Within PBEsol, Al₉PdAg₅ in R3 ((101̄0) biaxial strain, ε∥ = +3.6%, ε⊥ = 0) is found to have a near-Fermi-level density of states (DOS, window half-width ≈ 0.4 eV) of 0.330 states/eV per atom, a strain energy per atom of 28.87 meV/atom and a mean biaxial stress (tension positive) of 6.706 GPa.
Mn₂N in Pbcn (ferromagnetic) was studied in optB88-vdW, where its near-Fermi-level density of states (DOS, window half-width ≈ 0.4 eV) equals 0.962 states/eV per atom, its spin polarization P close to the Fermi level equals 8.35 % and its largest atomic spin magnetic moment equals 1.779 μ_B. In experiments on Mn2N (orthorhombic, Pbcn), the ordered moment is 1.6 μB (for Mn, 120 K).
Within PBEsol, RuTiSi in Pnma (under biaxial strain of -4.5% in the (001) plane) is found to have a near-Fermi-level density of states (DOS, window half-width ≈ 0.4 eV) of 0.539 states/eV per atom, a strain energy per atom of 47.57 meV/atom and a mean biaxial stress (tension positive) of -13.37 GPa.
Ta2V2CrRh in P2/m was studied in mBEEF, where its near-Fermi-level density of states (DOS, window half-width ≈ 0.4 eV) equals 0.750 states/eV per atom.
CoAl2SO8 in Cmmm was studied in PBEsol, where its near-Fermi-level density of states (DOS, window half-width ≈ 0.4 eV) equals 0.243 states/eV per atom, its spin polarization P close to the Fermi level equals -59.62 % and its largest atomic spin magnetic moment equals 0.668 μ_B.
Within PBEsol, Au₇PdCu in P3̄1m is found to have a near-Fermi-level density of states (DOS, window half-width ≈ 0.4 eV) of 0.357 states/eV per atom.
Within HSE06, FeCo3Si2 in C2/m (C2/m order with 41% unlike pairs) is found to have a near-Fermi-level density of states (DOS, window half-width ≈ 0.4 eV) of 0.247 states/eV per atom, a spin polarization P close to the Fermi level of -1.30 % and a largest atomic spin magnetic moment of 2.201 μ_B.
Ba2Mg6PbSi2 in Cm was studied in HSE06, where its near-Fermi-level density of states (DOS, window half-width ≈ 0.4 eV) equals 0.301 states/eV per atom.
Within r2SCAN, Ti₂RuBi₃O₉ in C2/m is found to have a near-Fermi-level density of states (DOS, window half-width ≈ 0.4 eV) of 0.317 states/eV per atom.
Within optB88-vdW, Pd6MnNiS8 in P2/m (+1% uniaxial strain along [100]) is found to have a near-Fermi-level density of states (DOS, window half-width ≈ 0.4 eV) of 0.304 states/eV per atom, a spin polarization P close to the Fermi level of -25.37 % and a largest atomic spin magnetic moment of 3.838 μ_B.
CoAg3Au2Sn8 in Pm was studied in PBEsol, where its near-Fermi-level density of states (DOS, window half-width ≈ 0.4 eV) equals 0.443 states/eV per atom.
Sc2Pt8P in P4/mmm was studied in PBEsol, where its near-Fermi-level density of states (DOS, window half-width ≈ 0.4 eV) equals 0.384 states/eV per atom.
Within HSE12, Ga₅OsU in P4/mmm (under biaxial strain of +3% in the (100) plane) is found to have a near-Fermi-level density of states (DOS, window half-width ≈ 0.4 eV) of 0.271 states/eV per atom and a largest atomic spin magnetic moment of 2.315 μ_B.
Mg2Si in Pnma was studied in PBEsol+D3(BJ), where its near-Fermi-level density of states (DOS, window half-width ≈ 0.4 eV) equals 0.224 states/eV per atom.
Within r2SCAN, TaRuO₄ in P2/c is found to have a near-Fermi-level density of states (DOS, window half-width ≈ 0.4 eV) of 0.258 states/eV per atom, a spin polarization P close to the Fermi level of -92.34 % and a largest atomic spin magnetic moment of 0.732 μ_B.
Within r2SCAN, Ag₃AsO₄ in P4̄3n (under biaxial strain of -1% in the (001) plane) is found to have a near-Fermi-level density of states (DOS, window half-width ≈ 0.4 eV) of 0.250 states/eV per atom, a strain energy per atom of 0.955 meV/atom and a mean biaxial stress (tension positive) of -0.923 GPa.
Ta₃Hf₂Cr₃C₈ in P2/m (uniaxial strain ε = +1.5% along [001]) was studied in r2SCAN, where its near-Fermi-level density of states (DOS, window half-width ≈ 0.4 eV) equals 0.316 states/eV per atom, its spin polarization P close to the Fermi level equals 38.36 % and its largest atomic spin magnetic moment equals 2.419 μ_B.
ordered ZrS₀.₅Te₁.₅ in P3̄m1 was studied in SOGGA, where its near-Fermi-level density of states (DOS, window half-width ≈ 0.4 eV) equals 0.309 states/eV per atom.
ordered NbMo₂.₅W₂.₅ in P2/c (under biaxial strain of +1% in the (001) plane) was studied in PBEsol, where its near-Fermi-level density of states (DOS, window half-width ≈ 0.4 eV) equals 0.502 states/eV per atom, its strain energy per atom equals 5.132 meV/atom and its mean biaxial stress (tension positive) equals 5.209 GPa.
Within r2SCAN, In₂SnGeGa₂Se₆ in Amm2 ((001) biaxial strain, ε∥ = +2.25%, ε⊥ = 0) is found to have a near-Fermi-level density of states (DOS, window half-width ≈ 0.4 eV) of 0.374 states/eV per atom and a mean biaxial stress (tension positive) of 2.789 GPa.
Co₈TiNb₂Ta in P3m1 was studied in r2SCAN (remark: doubtful), where its near-Fermi-level density of states (DOS, window half-width ≈ 0.4 eV) equals 1.218 states/eV per atom, its spin polarization P close to the Fermi level equals -19.49 %, its isotropic shear modulus μ (Hill approximation) equals 63.63 GPa, its isotropic Young's modulus in the Voigt–Reuss–Hill (VRH) scheme equals 172.3 GPa, its elastic stiffness constant C11 equals 288.6 GPa and its elastic stiffness constant C12 equals 155.2 GPa.
Within r2SCAN, Co₂V₃ in C2/c is found to have a near-Fermi-level density of states (DOS, window half-width ≈ 0.4 eV) of 1.206 states/eV per atom.
Sc₃As₂Se in C2/c was studied in v2-sregTM, where its near-Fermi-level density of states (DOS, window half-width ≈ 0.4 eV) equals 0.343 states/eV per atom.
Within PBEsol, Ca2Ta3O8 in C2/m is found to have a near-Fermi-level density of states (DOS, window half-width ≈ 0.4 eV) of 0.262 states/eV per atom.
Within HSE06, AuRh₄Mn in P1̄ is found to have a near-Fermi-level density of states (DOS, window half-width ≈ 0.4 eV) of 0.542 states/eV per atom, a spin polarization P close to the Fermi level of -20.90 % and a largest atomic spin magnetic moment of 4.265 μ_B.
C₂₀H₁₆Br₄InS₈Se₈ in P1̄ (under an applied pressure of 2 GPa) was studied in HSE06+D3(BJ), where its near-Fermi-level density of states (DOS, window half-width ≈ 0.4 eV) equals 0.050 states/eV per atom.
Within N12, Co₂Ru₁₀Mo₃Ta in I4/mmm (under an applied pressure of 5 GPa) is found to have a near-Fermi-level density of states (DOS, window half-width ≈ 0.4 eV) of 0.999 states/eV per atom.
Within r2SCAN, AlIn₆P₃As₄ in R3m (under an applied pressure of 3 GPa) is found to have a near-Fermi-level density of states (DOS, window half-width ≈ 0.4 eV) of 0.387 states/eV per atom.
Within PBEsol, VTi₃O₈ in Immm (at the lattice parameters of HfTi₃O₈) is found to have a near-Fermi-level density of states (DOS, window half-width ≈ 0.4 eV) of 0.308 states/eV per atom, a spin polarization P close to the Fermi level of 86.88 % and a largest atomic spin magnetic moment of 0.773 μ_B.
Sn₂Si₄C₃Ge₃ in Pmm2 (under biaxial strain of -1% in the (010) plane) was studied in TPSS, where its near-Fermi-level density of states (DOS, window half-width ≈ 0.4 eV) equals 0.063 states/eV per atom.
Ni₃RuY₄ in I4/mmm was studied in SG4, where its near-Fermi-level density of states (DOS, window half-width ≈ 0.4 eV) equals 0.626 states/eV per atom.
WMg₆O₈ in Fm3̄m was studied in PBEsol, where its near-Fermi-level density of states (DOS, window half-width ≈ 0.4 eV) equals 0.470 states/eV per atom, its isotropic shear modulus μ (Hill approximation) equals 93.80 GPa, its isotropic Young's modulus in the Voigt–Reuss–Hill (VRH) scheme equals 229.2 GPa, its elastic stiffness constant C11 equals 241.9 GPa, its elastic stiffness constant C12 equals 84.84 GPa and its elastic stiffness constant C44 equals 105.6 GPa.